Within DD-PBE0 on HSE06 geometries, V(O)–B(Si) in HfSiO4 (hafnium silicate) [I4_1/amd, No. 141] (charge 0, spin 1/2, about Cs symmetry, nucleus: Hf with 7 O at 2.10 to 2.26 Å, with the most spin) (remark: hardly checked against measurements for such a metal; the orbital term is left out, and may be large; the isotropic part lacks core polarization) is found to have a ¹⁷⁷Hf isotropic hyperfine parameter a_iso of 174 MHz and a ¹⁷⁷Hf dipolar HFC A_dip (A∥ = A_iso + 2A_dip) of 14.2 MHz.
Within PBEsol on HSE06 geometries, Y(Hf)–La(Hf) in baddeleyite-type hafnium oxide (charge -1, spin 1/2, about C1 symmetry, nucleus: Hf with 7 O at 2.03 to 2.30 Å, 4.0 Å from the atom with the most spin) (remark: this charge is never the stable one; the isotropic part lacks core polarization) is found to have a ¹⁷⁷Hf isotropic hyperfine parameter a_iso of 3.95 MHz and a ¹⁷⁷Hf dipolar HFC A_dip (A∥ = A_iso + 2A_dip) of 3.66 MHz.
Within PBEsol on HSE06 geometries, Y(Hf)–Ta(Hf) in ordered Hf0.5Zr0.5O2 [Pc, No. 7] (polar orthorhombic phase, Hf and Zr in alternate (001) planes, charge +1, spin 1/2, about C1 symmetry, nucleus: Hf with 7 O at 2.03 to 2.22 Å, 2.21 Å from the atom with the most spin) (remark: a lower, rearranged state exists; the isotropic part lacks core polarization) is found to have a ¹⁷⁷Hf isotropic hyperfine parameter a_iso of -16.3 MHz and a ¹⁷⁷Hf dipolar HFC A_dip (A∥ = A_iso + 2A_dip) of -0.36 MHz.
F on O's site next to Hf on Al's site in alpha-Al2O3 [R-3c] (charge -1, spin 1/2, about C1 symmetry, nucleus: Hf with 5 O at 2.05 to 2.37 Å and 1 F at 2.11 Å, part of the defect and with the most spin) was studied in HSE06 hybrid DFT (remark: hardly checked against measurements for such a metal; the orbital term is left out, and may be large; the isotropic part lacks core polarization), where its ¹⁷⁷Hf isotropic hyperfine parameter a_iso equals 16.2 MHz and its ¹⁷⁷Hf dipolar HFC A_dip (A∥ = A_iso + 2A_dip) equals -17.6 MHz.